[HSE06] tetragonal Fe4IrNiSi2 (P-4m2, tetragonal): electronic DOS in a window of about ±0.2 eV centered on the Fermi energy = 0.185 states/eV per atom, spin polarization around the Fermi energy = 57.49 %, maximum local spin moment = 3.188 μB
[OFR2] orthorhombic Sc2AgZn (Pmma, orthorhombic): electronic DOS in a window of about ±0.2 eV centered on the Fermi energy = 0.749 states/eV per atom
[SOGGA11] cubic NbCoNiAl (F-43m, cubic), -1.5% biaxial strain in the (001) plane: electronic DOS in a window of about ±0.2 eV centered on the Fermi energy = 1.067 states/eV per atom, mean magnitude of the group velocity on the Fermi surface = 1.900 10⁵ m/s, spin polarization around the Fermi energy = -25.34 %, maximum local spin moment = 0.503 μB, MCA energy (positive for easy-axis anisotropy) = 0.002 meV/atom, MAE density (easy axis if positive) = 0.020 MJ/m³
[rMS-RPBEl] RaIrPdSe6 (P-6m2) (remark: doubtful: the cell's symmetry or starting geometry may have kept it from a lower structure): electronic DOS in a window of about ±0.2 eV centered on the Fermi energy = 0.478 states/eV per atom